Simulation summary

Compound & Case & Theory & Remark & Result \\
\hline
otherwise clean GaN(10-10) & reaction Al(CH3)2* → AlCH3* + CH3* (decomposition of an adsorbed fragment; the group's CH3 moves to a surface Ga atom that is three or more bonds from its site, and its Al atom bonds to a surface N atom that is two bonds from its site) at two bonded surface atoms (Ga-H and N-Al(CH3)2), 1.32 nm² cell & r²SCAN+rVV10 & - & length of the newly formed C-Ga bond in the product 1.97 Å; length of the newly formed Al-N bond in the product 1.88 Å \\
reaction MoCp(CO)2(NO)* → MoCp(CO)(NO)* + CO* on Mo(110) precovered with 11.4 H per nm² & 1.75 nm² surface supercell & r²SCAN+rVV10//rev-vdW-DF2 & the same calculation in rev-vdW-DF2 missed its lab check on clean surfaces' barriers; the barrier may be too high, as the path starts above the reactants' lowest state & ETS − E(gas-phase reactant) -4.77 eV; ΔETS relative to the clean surface (gas-phase reference for both) 1.47 eV \\
monoclinic (P21/c) ZrO2 with Y on 12.5% of the cation sites and compensating vacancies on 3.12% of the O sites, with the dopants filling adjacent cation planes in turn, normal to the polar phase's c axis & stress-free, Zr28Y4O62 cell & r²SCAN+rVV10 & - & β angle 98.8 °; cell volume normalized per cation site 35.79 Å³ \\
gaseous Ir(SiH3)(CO)3 & name: tricarbonyl(silyl)iridium & CCSD(T)//ωB97X-D3(BJ) & not checked against measurements & VIE 8.81 eV; IE_ad 8.32 eV; EA_v 1.42 eV; adiabatic electron affinity Eea 1.90 eV; anion vertical detachment energy 2.59 eV \\